We ran r2SCAN+D3(BJ) on monoclinic Ba2BiO2SbTe3 (No. 8) (remark: doubtful: it includes the strain energy of another functional's geometry) and found that its energy relative to the composition-weighted average of Ba2Bi2O2Te3 and Ba2Sb2O2Te3 in their C2/m forms is -0.242 meV/atom.